Calculated properties

L12-ordered Fe₃Pt, -1.5% biaxial strain in the (111) plane / HSE (remark: doubtful: the cells may be in different spin or electronic states, so their differences needn't come from the stated change; without LO-TO splitting) / highest phonon wavenumber at q = 0 (without LO–TO splitting) 249 cm^-1
BaCuLuSe₃ [Cmcm] / GGA-PBEsol / hole effective mass mh* harmonically averaged over directions 0.396 m0 / G_VRH 29.40 GPa / Hill Young's modulus EH 74.56 GPa / Poisson's ratio νH in the Hill approximation 0.268 / polycrystalline longitudinal sound velocity 3.632 km/s
FeIn₂RuSc₂ [Amm2], +3.6% uniaxial strain along [100] / MACE-MPA-0 (machine-learned potential) (remark: without LO-TO splitting) / highest phonon wavenumber at q = 0 (without LO–TO splitting) 236 cm^-1
La₂PdRu [Amm2] / HISS / electronic DOS in a window of about ±0.2 eV centered on the Fermi energy 0.375 states/eV per atom / average band velocity magnitude at EF 4.597 10⁵ m/s
MoSi2-type Zr2Pd [I4/mmm], +3% shear strain between [110] and [001] / EAM (force field) / minimum optical phonon frequency ω_min at the Γ point (imaginary modes negative) 139.7 cm^-1
HfMoNiTi [P4mm] / r2SCAN+SOC / volume 15.8 Å3/atom
K2NaH2F [Cm], +2.4% biaxial strain in the (001) plane, other dimensions held / HSE / calculated band gap 4.24 eV
TiSiO₄ (titanium orthosilicate) [I4̄] / rigid-ion Morse (force field) / bulk modulus 109 GPa